{"formula": "CF4", "sg": "No. 15", "case": "at 2 GPa", "xc": "DFT (LDA)", "calculated band gap [eV]": 9.88}
{"formula": "TiPd", "sg": "No. 221", "case": "at 16 GPa", "xc": "MS2", "calculated band gap [eV]": 0.00}
{"formula": "Au2Nb", "sg": "No. 191", "case": "(0001) biaxial strain, ε = +1%", "xc": "WC", "calculated band gap [eV]": 0.00}
{"formula": "wurtzite CuH", "case": "(0001) biaxial strain, ε = -1.2%", "xc": "TPSS", "calculated band gap [eV]": 0.58}
{"formula": "CTe2", "sg": "No. 60", "case": "at 1 GPa", "xc": "GW (G0W0@r2SCAN)", "calculated band gap [eV]": 1.44}
{"formula": "GaCuY", "sg": "No. 12", "xc": "hybrid DFT (HSE06)", "calculated band gap [eV]": 0.00}
{"formula": "Cu2TlRbF6", "sg": "No. 97", "case": "at 4 GPa", "xc": "HSE03", "calculated band gap [eV]": 0.00}
{"formula": "ScB3N4", "sg": "Amm2", "case": "Imm2 order", "xc": "hybrid DFT (HSE06)", "remark": "doubtful: a label or description may not fit the structure that was computed", "calculated band gap [eV]": 1.73}
{"formula": "C18H10Cl2N2", "sg": "No. 14", "xc": "HSE06+D3", "calculated band gap [eV]": 2.92}
{"formula": "Bi3Al2Ga", "sg": "No. 156", "xc": "optPBE-vdW", "calculated band gap [eV]": 0.00}
{"formula": "Co2Lu2Y2Mg3", "sg": "No. 12", "case": "C2/m site ordering, fraction of unlike pairs = 75%", "xc": "r2SCAN+rVV10", "calculated band gap [eV]": 0.00}
{"formula": "Hg2ZnMgTe4", "sg": "No. 121", "xc": "hybrid DFT (HSE06)", "calculated band gap [eV]": 1.14}